decomposition of surface-bound HCOOH to surface-bound HCOO and H on Ru(0001) with 4.9 coadsorbed C$_{2}$H$_{5}$ per nm², in-plane cell area 1.02 nm² / harmonic transition-state theory on RPBE//rev-vdW-DF2 (remark: the layer has a lower arrangement that the search missed; the search may have missed a lower arrangement of the layer; any barrier to entering the layer is left out) / log10 of the reactive sticking coefficient at 300 °C, neglecting site blocking by the layer -10.4